DFT results

Cd3MgSTe3 (P3m1) by PET-MAD-S 1.6+D3(BJ) (machine-learned potential) -> lowest Γ-point phonon frequency excluding acoustic modes (imaginary reported as negative) 18.29 cm⁻¹, average lattice thermal conductivity at 300 K 2.951 W/(m·K), 300 K lattice thermal conductivity (LTC) transverse to the c axis 3.251 W/(m·K), lattice thermal conductivity in the c direction at 300 K 2.352 W/(m·K), κl,avg (300 K, no isotope scattering) 2.998 W/(m·K)
orthorhombic AgCu2PS4 (Pmn21, no. 31), +1.6% equibiaxial strain in (001), other strain components zero by r²SCAN -> lowest Γ-point phonon frequency excluding acoustic modes (imaginary reported as negative) 36.97 cm⁻¹, orientationally averaged electronic relative permittivity εr,∞ 7.746, zero-frequency electronic refractive index (directional average) 2.783
hexagonal FeB2 (iron diboride) (P63/mmc, no. 194) by HSE -> lowest Γ-point phonon frequency excluding acoustic modes (imaginary reported as negative) 278.4 cm⁻¹
trigonal In2Al4P3As3 (P3m1, no. 156), ε_biax = +2% in the (0001) plane by r²SCAN -> lowest Γ-point phonon frequency excluding acoustic modes (imaginary reported as negative) 38.51 cm⁻¹
beta-sodium azide by GGA-PBEsol -> lowest Γ-point phonon frequency excluding acoustic modes (imaginary reported as negative) 126.6 cm⁻¹, orientationally averaged electronic relative permittivity εr,∞ 2.347, zero-frequency electronic refractive index (directional average) 1.532, signed birefringence (nε − nω) 0.430 [lab value: electronic permittivity = 2.2, refractive index = 1.38 (in the basal plane), size of the birefringence = 0.36 (at 589 nm)]
rock salt lead monoselenide (Fm-3m, no. 225), ε_biax = -2.4% in the (110) plane by GGA-PBEsol -> lowest Γ-point phonon frequency excluding acoustic modes (imaginary reported as negative) 48.40 cm⁻¹
orthorhombic WPt2 intermetallic (Immm, no. 71), uniaxial strain ε = -0.75% along [100] by EAM (force field) -> lowest Γ-point phonon frequency excluding acoustic modes (imaginary reported as negative) 64.99 cm⁻¹
cubic magnesium gallium carbide Mg3GaC (Pm-3m, no. 221) by SevenNet-l3i5 (machine-learned potential) -> lowest Γ-point phonon frequency excluding acoustic modes (imaginary reported as negative) 123.9 cm⁻¹